CsCl-type ScRu, +2% biaxial strain in the (111) plane | LDA | density of states within about 0.2 eV of the Fermi level: 0.920 states/eV per atom | mean Fermi velocity: 5.123 10⁵ m/s | energy relative to the unstrained cell: 9.057 meV/atom | mean in-plane stress, positive in tension: 4.368 GPa
hcp Ru in P63/mmc, at 4 GPa | PBEsol | density of states within about 0.2 eV of the Fermi level: 0.778 states/eV per atom | mean Fermi velocity: 6.686 10⁵ m/s | melting point: 2827 K; vs experiment: Ru (hexagonal, P63/mmc) at ambient pressure: melting point = 2334 °C, or 2607 K